DFT results

1. amorphous 2:1:3 indium-gallium-zinc oxide, In atom (bonded to 4 O; to 5 O without the defect; 2.46 Å from the defect) at an O vacancy (charge +2; the missing O was bonded to 2 In and 1 Zn; nearest metals In at 2.3 Å, In at 2.5 Å, Zn at 2.8 Å, Ga at 2.9 Å and Ga at 3.0 Å): LAK on r2SCAN geometries (remark: such values missed their lab check, which had only other elements; a learned potential made the glass) ¹¹⁵In C_Q 240 MHz
2. the aqueous conversion of [Fe(C10H13N2O8)(H2O)] (distorted octahedral, sextet, ligand bound by 2 amine N and 3 carboxyl O, protonated at carboxyl O) to [Fe(C10H13N2O8)] (octahedral, sextet, ligand bound by 2 amine N and 4 carboxyl O, protonated at carboxyl O), balanced by liquid water; ligand, in any protonation state: ethylenediaminetetraacetate: LC-ωPBE-D3(BJ)/SMD//B3LYP-D4 with no outer waters (remark: not checked against measurements) standard Gibbs energy change (ΔG°, 25 °C) -9.4 kJ mol⁻¹
3. In cluster with 5 atoms on Pt(111), before reaction with the surface: GGA-PBEsol (remark: the same calculation in r2SCAN+rVV10 missed its lab check; a larger cell may hold a lower, longer shape; the heaped form may be barely stable, or a saddle) relative energy of the upright or heaped isomer with respect to the flat-lying isomer 1.18 eV
4. Ga-doped ZnSe (F-43m, 3.4×10²⁰ cm⁻³, 1.56% of Zn sites substituted), neutral dopants arranged periodically, fixed undoped r2SCAN cell, without spin-orbit interaction: r²SCAN (remark: not checked against measurements) rigid-band Fermi level above the CBM of the pristine host at the same electron density 0.876 eV, density of states at the Fermi energy for a rigid-band model of the pristine host with equal electron density 8.8e+20 per eV per cm³
5. a-InZnO (In:Zn = 5:1), Zn atom (bonded to 5 O; 3.72 Å from the defect) at an O vacancy (charge +2; the missing O was bonded to 4 In; nearest metals In at 2.3 Å, In at 2.7 Å, In at 2.7 Å, In at 2.8 Å and In at 3.4 Å): HSE06 on r2SCAN geometries (remark: such values missed their lab check; a learned potential made the glass) ⁶⁷Zn quadrupolar coupling constant C_Q 12.3 MHz
6. perovskite BaTiO3 with 6 Y for Ba and 6 Al for Ti in 8 formula units, one quasi-random cell, stress-free, space group Cc: DD-PBE0 on r2SCAN+rVV10 geometries (remark: not checked against measurements) calculated band gap Eg 4.81 eV
7. SiH4 adsorbed on Ni-terminated δ-Ni2Si(100) (axes b < a < c) precovered with 2.9 PF3 per nm², supercell area of 1.05 nm²: rev-vdW-DF2 net charge of the adsorbed species by Bader analysis 0.08 e, Δφ on adsorption -0.06 eV, wavenumber of the stiffest harmonic adsorbate mode 2185 cm⁻¹
8. hydroxyl-covered wurtzite-type ZnO(0001) bearing 5.6 bridge-bonded OH groups per square nanometer, Br atom (in Br3Sn; bonded to Sn) of the adsorbed product of the step O-H* + SnBr4 → O-SnBr3* + HBr, adsorbed at an areal density of 0.92/nm²: PBEsol ΔSCF on r2SCAN+rVV10 geometries (remark: its lab check passed, but had no case like this; the slab has an unscreened polarization field; the slab's own field lowers the top's lines by roughly 0.2 eV against the substrate's; the product may have lower forms; less sure, as electrons probably drifted into a level that the hole pulls down) Br 3d5/2 binding energy (referenced to the vacuum level of the adsorbate-free surface, calibrated to one measured line) 72.72 eV